DFT results

r²SCAN+rVV10 predicts that NiGe(101) (Pnma) grown on ThO2(111) (Fm-3m) has a shortest distance across the interface of 1.99 angstrom and an interface dipole potential of 1.21 eV.
r2SCAN predicts that the interface between RuZn3 and 3C-SiC(001) has an energy per unit interface area of 2.00 J m⁻².